Computed values

r²SCAN+rVV10 with HSE06 band edges run on wurtzite CdSe (P63mc), Br on Se's site finished: (+/0) level relative to the valence band maximum = 1.57 eV, (+/0) level's depth below the conduction band minimum = 0.02 eV
r²SCAN+rVV10 run on Mo2Se3S (P-6m2) finished: E_form = -0.81 eV per atom
r²SCAN with HSE06 band edges run on monoclinic Bi2Te2O5(TeO3)2, O vacancy defect (Vac_O), Wyckoff site 4e at 0.06, 0.65, 0.34, growth conditions giving the lowest defect formation energy finished: E_form at the VBM (q = +2) = -3.04 eV, E_form at the VBM (q = +1) = -0.56 eV, E_form at the VBM (q = 0) = 1.21 eV, E_form at the VBM (q = -1) = 4.13 eV, E_form at the VBM (q = -2) = 6.20 eV
CCSD(T) embedded in RPA+ run on aluminium nitride (AlN), S_i diffusion, wurtzite, q = -2 (remark: r2SCAN's barrier changed by +0.35 eV from the smaller supercell to the larger, so it may not be converged in the cell's size; r2SCAN's value in the smaller cell, where this and the later corrections are taken, differs from the larger cell's by 0.38 eV; this method missed its lab check) finished: migration barrier in the (0 0 1) plane = 1.16 eV
r²SCAN run on Nd3CuSnS7 (P63), (11-20) surface, terminated by a half layer of Cu2Sn2S2, with 2 S beneath, from the bulk band edges (remark: 4f levels left out) finished: ionization potential = 5.70 eV
r²SCAN run on Sm5Ir2 (C2/c), (100) surface, Sm-terminated, with Ir beneath finished: work function φ = 2.70 eV
r²SCAN run on BaGd2O4 (Pnma), (001) surface, O-terminated, with O and Ba beneath finished: occupied surface-state energy referenced to the valence band top = 0.27 eV, unoccupied surface-state depth (Ec − Ess) = 0.34 eV, scalar surface stress ½ Tr f (positive if tensile) = -0.3 N/m
DD-RSH-CAM run on ferroelectric orthorhombic zirconium(IV) oxide, Si incorporated on the Zr sublattice (Si_Zr) (remark: further charges may be stable) finished: (−/2−) level relative to the valence band maximum = 5.52 eV, (−/2−) level's depth below the conduction band minimum = 0.93 eV